Within transition-state theory on rev-vdW-DF2//r2SCAN+rVV10, the etch step (*Si)3SiCl + H2O(g) → (*Si)2SiCl(OH) + *SiH (H2O breaking the Si-Si back bond) on Si(111), with one H on each top Si atom (1.15 nm² cell) (remark: r2SCAN+rVV10 missed its lab check on barriers) is found to have a log10 of the reaction rate per free site in s⁻¹ from the gas phase at 1 Torr and 25 °C of -26.4, a log10 of the reaction rate per free site in s⁻¹ from the gas phase at 1 Torr and 250 °C of -14.1, a log10 of the reaction rate per free site in s⁻¹ from the gas phase at 1 Torr and 600 °C of -7.4 and a log10 of the elementary-step rate constant in s⁻¹ from the adsorbed state at T = 25 °C of -20.2.
Within RPBE//r2SCAN+rVV10, the reaction SiH3* → SiH2* + H* (decomposition of an adsorbed fragment; the group's H moves to a surface Si atom that is three or more bonds from its site, and its Si atom bonds to a surface Ge atom that is two bonds from its site) at the two atoms of one dimer (Si-SiH3 and Si-H) on otherwise clean Si(001)-2×1, with one Ge atom in the nearest like top site that isn't bonded to the site (2.36 nm² cell) (remark: not checked against measurements) is found to have an energy of reaction of 0.03 eV and a reaction energy to the product, at the best site found of -0.71 eV.
the reaction Mo(acac)3(g) + 9/2 CH3CH2OH(g) → Mo(s) + 21/2 CH3CHO(g) + 3/2 C2H4(g) (acac: acetylacetonate) was studied in ωB97M(2) with measured sublimation enthalpies (remark: the same calculation in ωB97M-V missed its lab check), where its 298 K reaction enthalpy equals 6.17 eV.
Within harmonic transition-state theory on RPBE//rev-vdW-DF2, CH3O* → CH3* + O* on Cu(111) is found to have a lg(k_fwd/s⁻¹) at 200 °C of -5.9, a lg(k_fwd/s⁻¹) at 300 °C of -2.6, a lg(k_fwd/s⁻¹) at 400 °C of -0.3 and a log10 of the site-normalized backward rate constant in s⁻¹ at unit coverages, 300 °C of 3.1.
Within rev-vdW-DF2//r2SCAN+rVV10, the reaction Ni(THF)* + 2 Cl* → Ni vacancy + NiCl2(THF)(g) at a top Ni atom (originally bonded to 5 Cl) on NiCl2(10-14) surface (1.44 nm² slab cell) (remark: not checked against measurements) is found to have an etch product desorption energy of 2.95 eV.
A Zn atom (bonded to 4 O; 3.60 Å from the defect) (the higher in coupling of 2 such) at an O vacancy (charge +2; the missing O was bonded to 2 In and 1 Zn; nearest metals In at 2.2 Å, In at 2.5 Å, Zn at 2.7 Å, Ga at 3.4 Å and Ga at 3.5 Å) in amorphous indium gallium zinc oxide with an atomic ratio of In:Ga:Zn = 1:3:2 was studied in HSE06 on r2SCAN geometries (remark: such values missed their lab check; a learned potential made the glass; includes a lasting rearrangement of the glass), where its C_Q(⁶⁷Zn) equals 29.0 MHz.
the aqueous cleavage of the Ge-O bond of GeH2(SiH3)-OH (a cluster model of SiGe) by H3PO4 (3 further explicit waters, etchant at 1 mol/L, associative path) was studied in r2SCAN-D4/SMD//B3LYP-D4 (remark: this method missed its lab check; no saddle was found, so a constrained structure stands in for it), where its Gibbs energy at 25 °C of the second transition state, where the germanium–oxygen bond breaks, referenced to infinitely separated reactants equals 15.6 kJ mol⁻¹.
Within r2SCAN+rVV10, TiO2 (structure type: anatase) ((112) layer biaxially strained by +0.5%, C2/c space group) (remark: not checked against measurements) is found to have a mean titanium–ligand distance of 1.947 angstrom, a length of the shortest bond to any titanium atom of 1.930 angstrom, a Ti effective coordination number of 6, a maximum deviation of titanium from its ideal crystallographic position of 0.01 angstrom and a maximum deviation of oxygen from its ideal crystallographic position of 0.01 angstrom.
A freestanding [111]-oriented nanowire, 0.42 nm in diameter, of Mo3Si (space group Pm-3n) (8-atom Mo6Si2 repeat unit) was studied in PBEsol + non-self-consistent spin-orbit coupling on rescaled r2SCAN geometries (remark: partly reconstructed from the ideal cut), where its broadened density of states at the Fermi level (EF in the band gap) equals 0.0003 states/(eV atom).
Within HSE06, S on O's site in InGaZnO4 (space group P2/m) (Ga and Zn ordered in rows, charge +1, spin 1/2, on the O site with 2 Ga and 2 Zn at a mean 2.03 Å, about Cs symmetry, nucleus: S with 2 Ga at 2.25 Å and 2 Zn at 2.27 to 2.46 Å, part of the defect and with the most spin) (remark: this charge is never the stable one) is found to have a ³³S nuclear quadrupole coupling constant of -27.2 MHz, a η of 0.28, a N↑ − N↓ in the atom's Voronoi cell of 0.567 electrons, a l = 0 projected spin population in the atom's PAW sphere of 0.015 electrons, an integrated p spin density inside the atomic PAW sphere of 0.389 electrons and a d-orbital spin population in the atom's PAW sphere of -0.001 electrons.
Within r2SCAN+rVV10, the 5-cation-layer free-standing (210) slab of NaCl-type MgO (Fm-3m) (clean slab) (remark: not checked against measurements) is found to have a surface energy γ (mean of both faces) of 2.1 J m⁻², an energy relative to the bulk rock salt (Fm-3m) phase of 1049.5 meV per cation and a magnitude of the vacuum-level step across the film of 0.00 eV.
gaseous Si(GeH3)Cl3 (name: trichloro(germyl)silane) was studied in ωB97M-V without VV10//ωB97X-D3(BJ) (remark: not checked against measurements), where its isotropic static electronic polarizability equals 14.9 Å³.
Within optB86b-vdW on r2SCAN geometries, Li migration by the vacancy mechanism in Ta2N (space group P-31m) (on Ta's site, paired with a vacancy of Ta) (remark: not checked against measurements; activation energies built on it missed their lab check) is found to have a migration energy in the (001) plane of 3.44 eV, an upper bound on the 3D migration barrier of 3.84 eV and a maximum saddle-point energy of the dopant-moving jumps, with the lowest dopant–vacancy pair as zero of 1.37 eV.
Within r2SCAN+rVV10, In-doped wurtzite AlN with In on 8.33% of cation sites, confined to alternate (0001) planes (stress: 0, cell: Al44In4N48, polarization switching: homogeneous, path: via layered hexagonal) is found to have a volume per cation site at the transition state of 20.25 Å³, an axial ratio c/a at the transition state of 1.274 and a theoretical energy gap (at the transition state) of 3.3 eV.
Within r2SCAN on rescaled PBEsol geometries, a freestanding [111]-oriented nanowire, 0.64 nm in diameter, of AlCo (space group Pm-3m) (14-atom Al7Co7 repeat unit) is found to have a maximum atomic magnetic moment of 1.21 μ_B, a minimum local magnetic moment (negative if antiparallel to the largest) of -0.50 μ_B and a sum of local magnetic moments per 14-atom cell of 6.48 μ_B.
Within HSE06-D3(BJ)//r2SCAN+rVV10, the etch step (*N)3Si(NH2) + HF(g) + HF(g) → (*N)2SiF(NH2) + *NH + HF(g) (HF breaking the Si-N back bond, with a second HF as the proton's relay) on β-Si3N4(10-10) with NH2 and NH coverages of 4.5 and 4.5 nm⁻² (A_cell = 1.32 nm²) (remark: not checked against measurements; a lower adsorbed state, with the proton already passed, may exist; a proton is already shared or passed in the adsorbed state) is found to have a total binding energy of the two coadsorbed reactants relative to the free molecules and surface (negative if bound) of -1.84 eV.
Within HSE06, Pd substituting for Si in 4H-CSi (energetically preferred configuration in each charge state) (remark: not checked against measurements) is found to have a (+/0) donor level above the valence band of 1.01 eV, a pressure coefficient of the (+1/0) charge transition level with respect to the valence band edge of 5 meV/GPa and a ∂(E_CBM − ε(+1/0))/∂P of -3 meV/GPa.
the gas-phase reaction Mo(MeCp)(CO)2(NO) + SiH(NH2)3 → MoH(CO)2(NO) + Si(NH2)3(cyclo[C(CH3)CHCHCHCH]) (second reactant: a molecular model of a hydride on nitride; surface modeled: silicon nitride) was studied in PBE0-D3(BJ)//ωB97X-D3(BJ) (remark: not checked against measurements; the saddle lies below the separated products; another of the model's groups binds in the highest saddle, which may lie too low), where its enthalpy of the singlet transition state relative to the separated reactants at 298 K equals 136.7 kJ mol⁻¹.
initially clean NiAl(110) after adsorption of 13.0 S atoms per nm² (0.92 nm² slab cell) was studied in r2SCAN+rVV10 (remark: a rebuilt layer, which a real surface needn't reach; from a provisional projection), where its ICOHP_avg,before of retained Al–Ni back bonds for surface Al that ends up bonded to 2 added S equals -1.45 eV and its mean ICOHP of remaining aluminum–nickel back bonds after the modification at surface Al attached to 2 added S equals -1.14 eV.
The (111) surface of ZnS (space group F-43m) (18.7 Å slab, relaxed in the 1×1 cell, cut between atomic planes 2.34 Å apart, with Zn outermost on one side and S on the other, on the side cut with Zn outermost, for the outermost Zn atom) was studied in r2SCAN (remark: may depend on the slab's thickness), where its vertical shift from the bulk lattice site (positive towards the vacuum) equals -0.08 angstrom, its lateral displacement relative to the bulk-terminated position equals 0.00 angstrom, its partial charge from Bader analysis equals 0.77 e and its shortest Zn-S interatomic distance equals 2.277 angstrom.
the reaction Al(CH3CH(CH2)CH3)I* → AlI* + CH3CH(CH2)CH3* on Al-terminated θ-CuAl2(001) was studied in harmonic transition-state theory on RPBE//rev-vdW-DF2, where its lg(k_fwd/s⁻¹) at 200 °C equals 6.2, its lg(k_fwd/s⁻¹) at 300 °C equals 7.3, its lg(k_fwd/s⁻¹) at 400 °C equals 8.1 and its log10 of the site-normalized backward rate constant in s⁻¹ at unit coverages, 300 °C equals 8.8.
a single Bi adatom on suspended graphene with a six-atom vacancy formed by removing one hexagonal ring (at its adsorption site) was studied in r2SCAN+rVV10 (remark: this method missed its lab check), where its normal distance to the central plane of the 2D layer equals 0.64 angstrom.
C substituting for N in N2OSi2 (space group Cmc2_1) (each chemical potential set to the energy per atom of the pure element) was studied in HSE06 (remark: not checked against measurements), where its formation energy with the Fermi level at midgap equals 3.20 eV, its favoured charge state with the Fermi energy at the middle of the band gap equals -1 e, its formation energy in the +1 charge state with the Fermi level at the valence band maximum equals 3.67 eV, its formation energy in the 0 charge state with the Fermi level at the valence band maximum equals 3.82 eV and its formation energy in the -1 charge state with the Fermi level at the valence band maximum equals 6.49 eV.
A C atom (in CH3In; bonded to 3 H and In) of reacted InMe3 (split into CH3In (on Rh) and 2 × CH3 (on Rh)) on bare (111)-oriented rhodium surface (θ = 1.01 nm⁻²) was studied in r2SCAN on r2SCAN+rVV10 geometries (remark: other products may be lower), where its Bader atomic charge q(C) in the electronic ground state equals -0.40 e.